DFT results

Within PBEsol, the point defect In_Ag in Ag1 Al1 (R-3m) (on 1 of 16 sublattice sites) is found to have a mean density of states in a window of roughly ±0.4 eV centred on E_F of 0.331 states/eV per atom.

Within rev-vdW-DF2, the point defect As_S (next to 3 Zr) in ordered Hf0.5Zr0.5S2 (P-3m1) (on 1 of 16 sublattice sites) (remark: doubtful) is found to have a total spin magnetic moment of the cell of 0.314 μ_B and a largest single-site spin moment (m_max) of 0.078 μ_B.